First-principles data

## IrMoTi2 (No. 123)
r²SCAN results
permittivity at 633 nm (ε1): -0.06
permittivity at 633 nm (ε2): 37